First-principles data

r2SCAN+rVV10 gives La2IrTe in No. 166 an imaginary part of the dielectric constant due to interband transitions at 3 eV of 18 and an imaginary part of the dielectric constant due to interband transitions at 5 eV of 9.4.
DFT (r2SCAN) gives Zr8Pd3Zn in No. 123 an imaginary part of the dielectric constant due to interband transitions at 3 eV of 13 and an imaginary part of the dielectric constant due to interband transitions at 5 eV of 10.
DFT (r2SCAN) predicts that La2Cu2Sn3 in No. 63 has an imaginary part of the dielectric constant due to interband transitions at 0.5 eV of 44, an imaginary part of the dielectric constant due to interband transitions at 0.75 eV of 28, an imaginary part of the dielectric constant due to interband transitions at 1 eV of 21, an imaginary part of the dielectric constant due to interband transitions at 1.25 eV of 24, an imaginary part of the dielectric constant due to interband transitions at 1.5 eV of 24 and an imaginary part of the dielectric constant due to interband transitions at 2 eV of 22.
DFT (r2SCAN) predicts that ZnIn2Sn in No. 123 has an imaginary part of the dielectric constant due to interband transitions at 0.5 eV of 101, an imaginary part of the dielectric constant due to interband transitions at 0.75 eV of 66, an imaginary part of the dielectric constant due to interband transitions at 1 eV of 63, an imaginary part of the dielectric constant due to interband transitions at 1.25 eV of 47, an imaginary part of the dielectric constant due to interband transitions at 1.5 eV of 34 and an imaginary part of the dielectric constant due to interband transitions at 2 eV of 14.
DFT (r2SCAN) predicts that Ni2PdGe4 in No. 166 has an imaginary part of the dielectric constant due to interband transitions at 3 eV of 15 and an imaginary part of the dielectric constant due to interband transitions at 5 eV of 9.9.
DFT (r2SCAN) predicts that SrPtZnAl in No. 160 has an imaginary part of the dielectric constant due to interband transitions at 3 eV of 2.6 and an imaginary part of the dielectric constant due to interband transitions at 5 eV of 4.7.
DFT (r2SCAN) predicts that La2Rh3AuSn4 in P-4m2 has an imaginary part of the dielectric constant due to interband transitions at 3 eV of 7.9 and an imaginary part of the dielectric constant due to interband transitions at 5 eV of 7.5.
DFT (r2SCAN) gives TiGa6 in No. 194 an imaginary part of the dielectric constant due to interband transitions at 0.5 eV of 69, an imaginary part of the dielectric constant due to interband transitions at 0.75 eV of 70, an imaginary part of the dielectric constant due to interband transitions at 1 eV of 36, an imaginary part of the dielectric constant due to interband transitions at 1.25 eV of 36, an imaginary part of the dielectric constant due to interband transitions at 1.5 eV of 26 and an imaginary part of the dielectric constant due to interband transitions at 2 eV of 34.
DFT (r2SCAN) predicts that CaCu5In in No. 166 has an imaginary part of the dielectric constant due to interband transitions at 0.5 eV of 129, an imaginary part of the dielectric constant due to interband transitions at 0.75 eV of 78, an imaginary part of the dielectric constant due to interband transitions at 1 eV of 49, an imaginary part of the dielectric constant due to interband transitions at 1.25 eV of 30, an imaginary part of the dielectric constant due to interband transitions at 1.5 eV of 22 and an imaginary part of the dielectric constant due to interband transitions at 2 eV of 10.
DFT (r2SCAN) predicts that YNiCu in Pmma has an imaginary part of the dielectric constant due to interband transitions at 0.5 eV of 74, an imaginary part of the dielectric constant due to interband transitions at 0.75 eV of 52, an imaginary part of the dielectric constant due to interband transitions at 1 eV of 32, an imaginary part of the dielectric constant due to interband transitions at 1.25 eV of 24, an imaginary part of the dielectric constant due to interband transitions at 1.5 eV of 24 and an imaginary part of the dielectric constant due to interband transitions at 2 eV of 20.
DFT (r2SCAN) gives Ta4ZnAlC2 in No. 187 an imaginary part of the dielectric constant due to interband transitions at 0.5 eV of 43, an imaginary part of the dielectric constant due to interband transitions at 0.75 eV of 31, an imaginary part of the dielectric constant due to interband transitions at 1 eV of 24, an imaginary part of the dielectric constant due to interband transitions at 1.25 eV of 30, an imaginary part of the dielectric constant due to interband transitions at 1.5 eV of 30 and an imaginary part of the dielectric constant due to interband transitions at 2 eV of 15.
DFT (r2SCAN) predicts that La2PdGa7 in P-4m2 has an imaginary part of the dielectric constant due to interband transitions at 3 eV of 15 and an imaginary part of the dielectric constant due to interband transitions at 5 eV of 8.6.